First-principles data

formula  case  functional  remark  ε_occ(H) − E_CBM, q = -1 [eV]
interstitial H in amorphous In-Al-Zn oxide (In:Al:Zn = 3:1:2)  mean over sites  DD-PBE0  a learned potential made the glass; leaves out levels buried in the valence band, so may be too shallow  -2.81